Calculated properties

ZnGeF4 (space group C2/c) | r2SCAN+rVV10 | electron effective mass at 2° from the c axis: 0.49 m₀ | electron mass parallel to the b-axis: 0.62 m₀ | electron effective mass m* along a direction tilted 2° from the reciprocal axis a*: 1.0 m₀
In4PtNi (space group P4/mmm) | r2SCAN | G: 36.2 GPa | elastic modulus: 96.9 GPa | Poisson's ratio: 0.34 | mass density: 9.52 g/cm³ | bulk modulus (K): 99.4 GPa | universal anisotropy index A^U: 0.01